[PET-OMat-S (machine-learned potential)] GaAl in R-3m, (10-10) facet, 10.0 Å slab: surface formation energy = 0.6 J/m²
[SevenNet-0 (machine-learned potential)] TaNbTe8 in P422: formation energy per atom = -0.3 eV atom⁻¹
[DFT-r2SCAN] LiFeP in P4/nmm, (100) surface, 9.1 Å film (remark: doubtful): DOS near E_F (about ±0.2 eV) = 0.525 states/eV per atom
[DFT-PBE] Ga4Al2N5P in P3m1, neutral Al vacancy (VAl) (site 2 of 2), simulation box of 36 atoms: average outward breathing displacement of the defect's nearest neighbours = 0.476 Å, largest host-atom relaxation distance = 0.572 Å
[DFT-r2SCAN] B1 CdO, (001) facet, 4.7 Å slab: ionisation energy = 5.0 eV
[MACE-MPA-0 (machine-learned potential)] SnSiC2 in P-4m2: B_0 = 152 GPa
[HSE06@PBE] CuPt-ordered Ga2PAs in R3m, (11-20) facet, 8.0 Å slab: calculated minimum direct energy gap = 2.171 eV; vs lab value: GaP0.5As0.5 (alloy, F-43m): smallest direct gap = 2.04 eV (polycrystal, 1e+17 carriers per cm³, 300 K, electroreflectance)
[revPBE] Mg3CdZn2O6 in P3m1, N substituting for O (site 4 of 6), 1 in 18 (remark: doubtful: it includes the strain energy of another functional's geometry): substitution energy E_sub = 4.3 eV
[HSE06@PBE] Mg4AsBr3Cl2 in P31m: calculated largest energy gap near the Fermi level = 3.018 eV, calculated E_LUMO − E_HOMO = 3.018 eV
[DFT-PBE] alpha-cristobalite SiO2 in P4_12_12, (100) facet, 5.1 Å slab: conduction band minimum below the vacuum level = 2.9 eV; vs lab value: SiO2 (amorphous): electron affinity = 0.9 eV (298 K)
[DFT-r2SCAN] B5P3As2 in Imm2, Se substituting for P (SeP) (site 2 of 2), site fraction 1/9: substitution energy E_sub = 2.5 eV
[DFT-PBEsol] WP in P-6m2, S substituting for P, 1 in 18: DOS near E_F (about ±0.4 eV) = 0.369 states/eV per atom
[optB88-vdW] TiPd2Ag in Pmmn, (100) surface, 9.2 Å film: DOS near E_F (about ±0.2 eV) = 0.679 states/eV per atom
[RPBE] InGaTe2 in R-3m, (11-20) facet, 6.3 Å slab: WF = 4.2 eV
[MEAM (force field)] Mn2Fe2Co in C2/m, (100) facet, 17.2 Å slab: surface formation energy = 1.6 J/m²
[DFT-PBEsol] HgMg3S2Se2 in P3m1, (11-20) facet, 6.2 Å slab: calculated bandgap energy = 2.1 eV
[DFT-r2SCAN] Sn2S2SeTe in P1 (remark: doubtful: the average over energy may be far from the value at the Fermi level itself, and can even change the other way): DOS near E_F (about ±0.4 eV) = 0.102 states/eV per atom
[PET-OMAD-S+D3(BJ) (machine-learned potential)] MgZnCl4 in C2/m: B_0 = 26 GPa
[revPBE+D3(BJ)] AlBAs2 in R3m, (11-20) facet, 9.3 Å slab: ionisation energy = 4.8 eV
[DFT-PBE] La4BiSb in I4mm, (100) facet, 9.4 Å slab: surface formation energy = 0.8 J/m²
[PBEsol0] GeSi5N8 in I-4, Sb substituting for Si (SbSi) (site 2 of 2), site fraction 1/10: calculated largest energy gap near the Fermi level = 2.162 eV, calculated E_LUMO − E_HOMO = 0.000 eV
[optB88-vdW] monoclinic GaTe, sheet, 2-layer: conduction band minimum below the vacuum level = 3.6 eV
[DFT-PBEsol] AlB2N3, sheet (remark: doubtful: the cell and its end members may not have kept one structure): ΔE_mix vs. isostructural 2D BN and 2D AlN = 121.7 meV atom⁻¹
[DFT-PBEsol] HfZr5N6 in P2/m, C substituting for N (CN) (site 2 of 4), site fraction 1/12: unit-cell edge length a = 5.581 Å, lattice parameter b = 3.221 Å, lattice constant c = 7.881 Å, average nearest-neighbor distance at the 6-coordinate dopant site = 2.268 Å, change in cell volume per atom = 0.660 %
[PET-OMAD-S (machine-learned potential)] fcc Ru: polycrystalline longitudinal elastic wave velocity v_l = 6.913 km s⁻¹, speed of sound (shear waves, polycrystal) = 4.038 km s⁻¹, elastic Debye temperature θ_D = 561.8 K; vs lab value: Ru (P63/mmc): longitudinal speed of sound = 6530 m/s, or 6.53 km/s, Debye temperature = 600 K (0 K); Ru (hcp, P63/mmc): transverse speed of sound = 3740 m/s
[DFT (LDA)] As2Se3 in P2_1/c (remark: doubtful: the k-points may have missed a band edge, or a crossing of bands): calculated bandgap energy = 0.8 eV; vs lab value: optical gap = 2.0 eV (monoclinic, single crystal, 10 K, direct-transition fit to absorption edge)
[DFT-HSE06] GeSiO4 in P2_12_12, (010) facet, 9.4 Å slab: calculated minimum direct energy gap = 4.917 eV
[DFT-PBEsol] ZrSe2 in Pca21, neutral Se vacancy (3-fold site), 24-atom cell: average outward breathing displacement of the defect's nearest neighbours = 0.211 Å, largest host-atom relaxation distance = 0.338 Å
[DFT-PBEsol] Sr3As4 in Fdd2, (010) surface, 13.3 Å film: mean distance to the closest neighbouring atom = 2.757 Å, extent of the slab's atomic coordinates along the surface normal = 11.72 Å, shortest interatomic distance = 2.470 Å
[DFT-PBE] Y4Hf3ZrO14 in R-3m: mean atomic volume = 13 Å³/atom
[MS2] SrAg4AsSb in R3m, Si substituting for As (SiAs), site fraction 1/4 (remark: doubtful: it includes the strain energy of another functional's geometry): substitution energy E_sub = 1.0 eV
[DFT-PBEsol] Pb4SSe3 in P4/mmm, neutral Se-on-S antisite (SeS), 32-atom supercell, referenced to the pure elements: defect formation enthalpy ΔH_f = 0.0 eV